[r2SCAN+rVV10] VSe2 contact to 1L GaSe: rigid work of separation = 0.247 J m-2, interface distance d = 3.52 Å, contact work function = 5.22 eV, vacuum-level shift ΔE_vac upon sheet adsorption = -0.159 eV
[r2SCAN+rVV10] P-3m1 PdTe2(0001) on P42/mnm SnO2(110): minimum atom–atom distance between film and substrate = 2.12 Å, potential step due to the interface dipole = -1.10 eV
[DFT-r2SCAN] ZrTa3W4 (space group Im-3m): shear elastic modulus = 59 GPa, Young's modulus E = 163 GPa
[r2SCAN+rVV10 with HSE06 band edges] CdTe(110)/Cu2ZnGeS4(110) junction: valence band lineup (CdTe measured from Cu2ZnGeS4) = 0.447 eV, conduction band lineup (CdTe measured from Cu2ZnGeS4) = 0.0766 eV
[r2SCAN+rVV10 with HSE06 band edges] Fm-3m KBr(100) on Fm-3m NaF(100): valence band lineup (KBr measured from NaF) = 2.03 eV, conduction band lineup (KBr measured from NaF) = -1.29 eV
[r2SCAN+rVV10 with HSE06 band edges] BaF2(111)/K2SO4(100) junction: valence band lineup (BaF2 measured from K2SO4) = -1.91 eV, conduction band lineup (BaF2 measured from K2SO4) = -0.656 eV
[r2SCAN+rVV10 with HSE06 band edges] Pm-3m TmIn3(100) on Pna21 ZnSiN2(010) (remark: this method failed a lab check: a barrier's change between two metals on one substrate; 4f levels left out): Ec − EF at the interface = 2.19 eV, EF − Ev at the interface = 2.69 eV
[HSE06 + SOC] InAs/In0.25Al0.75As0.3125Sb0.6875, coherently strained to (001)-oriented In0.75Al0.25As: conduction band lineup (In0.25Al0.75As0.3125Sb0.6875 measured from InAs) = 1.26 eV, valence band lineup (InAs measured from In0.25Al0.75As0.3125Sb0.6875) = -0.217 eV, calculated band gap of InAs = 0.316 eV, calculated band gap of In0.25Al0.75As0.3125Sb0.6875 = 1.36 eV